| Crystal | System | Theory | Remark | ΔrH(298 K) [eV] |
|---|---|---|---|---|
| reaction 2 Ni(CH2CHCH2)Cp(g) + 17/2 [AlH(CH3)2]2(g) → Ni2Al3(s) + 2 Al(CH2CHCH2)(CH3)2(g) + 2 AlCp(g) + 10 Al(CH3)3(g) + 17/2 H2(g) | - | ωB97M(2) with measured sublimation enthalpies and rev-vdW-DF2's formation energy of the solid | the same calculation in ωB97M-V missed its lab check | 5.25 |
| reaction Ni(acac)2(g) + 8 H2O2(g) → Ni(s) + 10 CO2(g) + 15 H2(g) | acac: acetylacetonate | CCSD(T) with measured sublimation enthalpies | - | -21.50 |
| the reaction 5 Ti(CH3)2Cp2(g) + 9 SiH2Cl2(g) → Ti5Si3(s) + 10 CpH(g) + 6 SiHCl3(g) + 10/3 CH3CH2CH3(g) + 8/3 H2(g) | - | CCSD(T) with measured sublimation enthalpies and rev-vdW-DF2's formation energy of the solid | - | 0.86 |